Computed values

At the PET-OMAD-S (machine-learned potential) level, hexagonal NbB2 (P63/mmc) shows an arithmetic mean of the Voigt and Reuss shear moduli of 197.0 GPa, an E_Hill of 466.6 GPa, an elastic tensor component C11 of 486.3 GPa, an elastic tensor component C12 of 96.12 GPa, an elastic tensor component C13 of 129.6 GPa and an elastic tensor component C33 of 540.4 GPa. Experiment gives NbB2 (P6/mmm) a Young's modulus of 630 GPa.
According to MACE-MPA-0+D3(BJ) (machine-learned potential), tetragonal Cs2SeCl2Br4 (I4/mmm) has an arithmetic mean of the Voigt and Reuss shear moduli of 7.14 GPa, an E_Hill of 18.04 GPa, a ν_H of 0.263, a longitudinal wave velocity of the polycrystalline aggregate of 2.348 km s⁻¹, a transverse acoustic velocity v_T in polycrystalline form of 1.331 km s⁻¹ and a Debye temperature from elastic constants of 136.5 K.
According to SevenNet-0 (machine-learned potential), orthorhombic Y3In2N5 (Immm) has an arithmetic mean of the Voigt and Reuss shear moduli of 78.75 GPa, an E_Hill of 202.7 GPa, a ν_H of 0.287, a longitudinal wave velocity of the polycrystalline aggregate of 6.300 km s⁻¹, a transverse acoustic velocity v_T in polycrystalline form of 3.445 km s⁻¹ and a Debye temperature from elastic constants of 472.6 K.
At the PET-OMat-S (machine-learned potential) level, hexagonal MoFe7 (P-6m2) shows an arithmetic mean of the Voigt and Reuss shear moduli of 93.26 GPa, an E_Hill of 227.8 GPa, an elastic tensor component C11 of 292.5 GPa, an elastic tensor component C12 of 119.6 GPa, an elastic tensor component C13 of 38.25 GPa and an elastic tensor component C33 of 263.2 GPa.
According to MACE-MPA-0 (machine-learned potential), tetragonal MnNiSi4 (P4/mmm) has an arithmetic mean of the Voigt and Reuss shear moduli of 78.13 GPa, an E_Hill of 201.7 GPa, an elastic tensor component C11 of 221.9 GPa, an elastic tensor component C12 of 115.7 GPa, an elastic tensor component C13 of 119.5 GPa and an elastic tensor component C33 of 313.9 GPa.
According to SevenNet-0 (machine-learned potential), monoclinic In2Ga2P3Sb (Cm) has an arithmetic mean of the Voigt and Reuss shear moduli of 19.51 GPa, an E_Hill of 51.68 GPa, a ν_H of 0.324, a Vickers hardness (empirical model) of 2.946 GPa, a longitudinal wave velocity of the polycrystalline aggregate of 3.979 km s⁻¹ and a transverse acoustic velocity v_T in polycrystalline form of 2.029 km s⁻¹.
According to PET-MAD-S 1.6 (machine-learned potential), rhombohedral Ta3Al2S6 (R32) has an arithmetic mean of the Voigt and Reuss shear moduli of 47.55 GPa, an E_Hill of 115.5 GPa, an elastic tensor component C11 of 177.1 GPa, an elastic tensor component C12 of 45.26 GPa, an elastic tensor component C13 of 17.91 GPa and an elastic tensor component C33 of 112.8 GPa.
According to MACE-MPA-0 (machine-learned potential), trigonal Fe2Mn (P-3m1) has an arithmetic mean of the Voigt and Reuss shear moduli of 78.43 GPa, an E_Hill of 191.4 GPa, an elastic tensor component C11 of 275.8 GPa, an elastic tensor component C12 of 50.88 GPa, an elastic tensor component C13 of 14.21 GPa and an elastic tensor component C33 of 315.6 GPa.
At the MACE-MPA-0 (machine-learned potential) level, MnCr4Ir4 (Imm2) (remark: not the ground state) shows an arithmetic mean of the Voigt and Reuss shear moduli of 127.2 GPa, an E_Hill of 308.4 GPa, a ν_H of 0.212, a longitudinal wave velocity of the polycrystalline aggregate of 4.919 km s⁻¹, a transverse acoustic velocity v_T in polycrystalline form of 2.973 km s⁻¹ and a Debye temperature from elastic constants of 413.7 K.
According to PET-OMAD-S (machine-learned potential), Hg2GeSiAs4 (P1) has an arithmetic mean of the Voigt and Reuss shear moduli of 20.02 GPa, an E_Hill of 53.13 GPa, an ω_max(Γ) of the simulation cell of 365.4 cm⁻¹, an energy difference ΔE with respect to the I-4 ordered configuration of 64.53 meV/atom, a ν_H of 0.327 and a longitudinal wave velocity of the polycrystalline aggregate of 3.402 km s⁻¹.
At the hybrid DFT (HSE06) level, InGa2AlSb4 (P-42m) (remark: doubtful: the result may have an error that comes from the set-up or the analysis) shows an arithmetic mean of the Voigt and Reuss shear moduli of 31.40 GPa, an E_Hill of 78.71 GPa, an elastic tensor component C11 of 78.11 GPa, an elastic tensor component C12 of 33.99 GPa, an elastic tensor component C13 of 41.25 GPa and an elastic tensor component C33 of 93.20 GPa.
At the MACE-MPA-0 (machine-learned potential) level, trigonal Hg2ZnSeTe2 (P3m1) shows an arithmetic mean of the Voigt and Reuss shear moduli of 14.71 GPa, an E_Hill of 39.20 GPa, an elastic tensor component C11 of 61.73 GPa, an elastic tensor component C12 of 31.07 GPa, an elastic tensor component C13 of 22.92 GPa and an elastic tensor component C33 of 73.90 GPa.
According to PET-OMat-S (machine-learned potential), trigonal CoNi4Ru2Al4 (P3m1) has an arithmetic mean of the Voigt and Reuss shear moduli of 48.39 GPa, an E_Hill of 132.2 GPa, an elastic tensor component C11 of 258.6 GPa, an elastic tensor component C12 of 145.1 GPa, an elastic tensor component C13 of 101.2 GPa and an elastic tensor component C33 of 270.4 GPa.
According to MACE-MPA-0 (machine-learned potential), Mn2V3GaS8 (R-3m) (remark: not the ground state) has an arithmetic mean of the Voigt and Reuss shear moduli of 27.92 GPa, an E_Hill of 74.06 GPa, an elastic tensor component C11 of 104.8 GPa, an elastic tensor component C12 of 46.17 GPa, an elastic tensor component C13 of 51.65 GPa and an elastic tensor component C33 of 138.3 GPa.
At the MACE-MPA-0 (machine-learned potential) level, hexagonal Y4InGaN2 (P-6m2) shows an arithmetic mean of the Voigt and Reuss shear moduli of 45.87 GPa, an E_Hill of 115.0 GPa, an elastic tensor component C11 of 137.9 GPa, an elastic tensor component C12 of 47.29 GPa, an elastic tensor component C13 of 45.60 GPa and an elastic tensor component C33 of 145.7 GPa.
According to PET-OMAD-S (machine-learned potential), orthorhombic Sc3Sb2Se (Immm) has an arithmetic mean of the Voigt and Reuss shear moduli of 41.73 GPa, an E_Hill of 106.3 GPa, a ν_H of 0.273, a longitudinal wave velocity of the polycrystalline aggregate of 4.912 km s⁻¹, a transverse acoustic velocity v_T in polycrystalline form of 2.744 km s⁻¹ and a Debye temperature from elastic constants of 320.6 K.
At the DFT-LDA level, cubic Rb2O (Fm-3m) (at the lattice parameters of K2O) shows an arithmetic mean of the Voigt and Reuss shear moduli of 21.36 GPa, an E_Hill of 58.45 GPa, an elastic tensor component C11 of 135.8 GPa, an elastic tensor component C12 of 43.12 GPa and an elastic tensor component C44 of 11.96 GPa.
According to MACE-MPA-0 (machine-learned potential), MoMnIr6 (P-6m2) (remark: not the ground state) has an arithmetic mean of the Voigt and Reuss shear moduli of 169.0 GPa, an E_Hill of 425.4 GPa, an elastic tensor component C11 of 579.4 GPa, an elastic tensor component C12 of 192.0 GPa, an elastic tensor component C13 of 155.9 GPa and an elastic tensor component C33 of 492.1 GPa.
According to PET-MAD-S 1.6 (machine-learned potential), Ti2WP2 (P4/mbm) has an arithmetic mean of the Voigt and Reuss shear moduli of 81.09 GPa, an E_Hill of 209.6 GPa, an elastic tensor component C11 of 276.2 GPa, an elastic tensor component C12 of 131.9 GPa, an elastic tensor component C13 of 129.5 GPa and an elastic tensor component C33 of 201.6 GPa.
According to SevenNet-l3i5 (machine-learned potential), monoclinic Sc2Cr2CSi2 (C2/m) (remark: doubtful: it relaxed to a cell whose proportions differ from the given one's by over 8%) has an arithmetic mean of the Voigt and Reuss shear moduli of 59.70 GPa, an E_Hill of 159.7 GPa, a ν_H of 0.338, a longitudinal wave velocity of the polycrystalline aggregate of 7.420 km s⁻¹, a transverse acoustic velocity v_T in polycrystalline form of 3.672 km s⁻¹ and a Debye temperature from elastic constants of 508.6 K.
According to EAM (force field), TaMoFe4 (P-3m1) has an arithmetic mean of the Voigt and Reuss shear moduli of 87.94 GPa, an E_Hill of 232.3 GPa, an elastic tensor component C11 of 345.5 GPa, an elastic tensor component C12 of 155.5 GPa, an elastic tensor component C13 of 151.2 GPa and an elastic tensor component C33 of 340.1 GPa.
At the PET-OMat-S (machine-learned potential) level, tetragonal Ni9ZnSi2 (P4/mmm) shows an arithmetic mean of the Voigt and Reuss shear moduli of 88.65 GPa, an E_Hill of 232.2 GPa, an elastic tensor component C11 of 275.7 GPa, an elastic tensor component C12 of 166.3 GPa, an elastic tensor component C13 of 167.1 GPa and an elastic tensor component C33 of 276.4 GPa.
At the DFT (r2SCAN) level, monoclinic K2H2Te (C2/c) shows an arithmetic mean of the Voigt and Reuss shear moduli of 4.41 GPa, an E_Hill of 12.00 GPa, a ν_H of 0.361, a longitudinal wave velocity of the polycrystalline aggregate of 2.840 km s⁻¹ and a transverse acoustic velocity v_T in polycrystalline form of 1.326 km s⁻¹.
At the PET-OMat-S (machine-learned potential) level, orthorhombic SrMg2Pt (Cmcm) shows an arithmetic mean of the Voigt and Reuss shear moduli of 22.07 GPa, an E_Hill of 56.03 GPa, a ν_H of 0.269, a longitudinal wave velocity of the polycrystalline aggregate of 3.580 km s⁻¹, a transverse acoustic velocity v_T in polycrystalline form of 2.012 km s⁻¹ and a Debye temperature from elastic constants of 227.3 K.
According to MACE-MPA-0 (machine-learned potential), Ir3Sn4 (R-3m) has an arithmetic mean of the Voigt and Reuss shear moduli of 41.57 GPa, an E_Hill of 114.1 GPa, an elastic tensor component C11 of 177.7 GPa, an elastic tensor component C12 of 129.2 GPa, an elastic tensor component C13 of 122.8 GPa and an elastic tensor component C33 of 250.1 GPa.
At the PET-OMat-S (machine-learned potential) level, monoclinic PdSi2 (C2/m) shows an arithmetic mean of the Voigt and Reuss shear moduli of 42.04 GPa, an E_Hill of 113.2 GPa, a ν_H of 0.346, a longitudinal wave velocity of the polycrystalline aggregate of 5.611 km s⁻¹, a transverse acoustic velocity v_T in polycrystalline form of 2.725 km s⁻¹ and a Debye temperature from elastic constants of 362.6 K.
At the rigid-ion Morse (force field) level, MgNiO2 (Pmmm) shows an arithmetic mean of the Voigt and Reuss shear moduli of 108.0 GPa, an E_Hill of 270.0 GPa, a ν_H of 0.250, a longitudinal wave velocity of the polycrystalline aggregate of 7.969 km s⁻¹, a transverse acoustic velocity v_T in polycrystalline form of 4.600 km s⁻¹ and a Debye temperature from elastic constants of 721.6 K.
At the DFT (PBEsol) level, trigonal SrMnF6 (P312) shows an arithmetic mean of the Voigt and Reuss shear moduli of 12.92 GPa, an E_Hill of 34.74 GPa, an elastic tensor component C11 of 44.33 GPa, an elastic tensor component C12 of 25.80 GPa, an elastic tensor component C13 of 34.18 GPa and an elastic tensor component C33 of 76.81 GPa.
At the MACE-MPA-0 (machine-learned potential) level, hexagonal Zr6CuGa2 (P-62m) shows an arithmetic mean of the Voigt and Reuss shear moduli of 39.95 GPa, an E_Hill of 106.5 GPa, an elastic tensor component C11 of 164.5 GPa, an elastic tensor component C12 of 74.46 GPa, an elastic tensor component C13 of 90.17 GPa and an elastic tensor component C33 of 122.3 GPa.
At the DFT-LDA level, Kr (Fm-3m) shows an arithmetic mean of the Voigt and Reuss shear moduli of 3.27 GPa, an E_Hill of 8.47 GPa, an elastic tensor component C11 of 9.57 GPa, an elastic tensor component C12 of 5.67 GPa and an elastic tensor component C44 of 4.62 GPa.
According to EAM (force field), tetragonal FePt2Ag (P4/mmm) has an arithmetic mean of the Voigt and Reuss shear moduli of 50.83 GPa, an E_Hill of 139.2 GPa, an elastic tensor component C11 of 303.7 GPa, an elastic tensor component C12 of 128.6 GPa, an elastic tensor component C13 of 155.1 GPa and an elastic tensor component C33 of 173.9 GPa.
According to BEEF-vdW, rhombohedral ordered NbGa0.5Al1.5 (R-3m) has an arithmetic mean of the Voigt and Reuss shear moduli of 87.17 GPa, an E_Hill of 216.8 GPa, an elastic tensor component C11 of 252.7 GPa, an elastic tensor component C12 of 83.90 GPa, an elastic tensor component C13 of 80.85 GPa and an elastic tensor component C33 of 271.6 GPa.